| Crystal | Space group | Theory | Result |
|---|---|---|---|
| YNiAu | C2/m, No. 12 | r²SCAN | mean Bader basin volume (Y) 15.1 Å³; mean Bader basin volume (Ni) 16.4 Å³; mean Bader basin volume (Au) 24.5 Å³ |
| WPd5Au4 | P4/mmm, No. 123 | r²SCAN | absorption of a small sphere in water (400 to 700 nm) 17 μm²/μm³; absorption of a small sphere in water (700 to 1350 nm) 3.9 μm²/μm³ |